Compound; Space group; Theory; Remark; Result; expt.
rock salt silver monochloride; Fm-3m; r2SCAN meta-GGA; -; "electron effective mass for density of states calculations 0.29 m_e; effective electron mass mn* in the direction of lowest mass 0.29 m_e; effective electron mass mn* in the direction of largest mass 0.29 m_e; energy separation to the next conduction band at the CBM 5.00 eV; density of states effective mass of holes mdh 6.26 m_e; mh* along the lightest direction 0.81 m_e"; electron mass = 0.43 m_e (polaron mass, cyclotron resonance)
CrTlSe2; P-3m1; r2SCAN+rVV10; the magnetic order is undecided; "maximum on-site magnetic moment 2.96 μB; saturation magnetic polarisation Js 0.00 T; magnitude of the spin polarization at the Fermi level 0.0 %; energy by which FM order is favored over the best competing order -1 meV per magnetic atom"; -